[PBEsol] tetragonal intermetallic Ti4MoNi [P4/mmm], (110) surface, 6.6 Å film: DOS within ~0.2 eV of EF = 1.382 states/eV per atom
[HSE06] Nb5Cr4Fe [P4/mmm], (110) surface, 6.5 Å film: theoretical Eg = 0.0 eV
[BLYP+D3] monoclinic Mg2CdHgSeTe3 [Pm]: volume = 33 Å3/atom
[r²SCAN+SOC] hexagonal intermetallic SrCaPt6Ga4 [P6/mmm]: volume = 18 Å3/atom
[HSE06] orthorhombic In3AsS2 [Immm], (010) surface, 11.1 Å film (remark: doubtful): DOS within ~0.2 eV of EF = 0.163 states/eV per atom
[HSE06] tetragonal intermetallic MgLaGa2Al [I-4m2], (100) surface, 10.8 Å film (remark: doubtful): DOS within ~0.2 eV of EF = 0.270 states/eV per atom
[r2SCAN] monoclinic magnesium vanadium chloride (MgV2Cl6) [C2/m], neutral vanadium vacancy (Vac_V), 27-atom cell (remark: not the ground state): M_tot per cell = 13 μ_B, maximum site-projected spin moment = 2.525 μ_B
[HSE06] tetragonal radium lutetium molybdenum oxide (Ra2LuMoO6) [I4/mmm], N incorporated on the O sublattice (N_O), 1 in 18: DOS within ~0.4 eV of EF = 0.297 states/eV per atom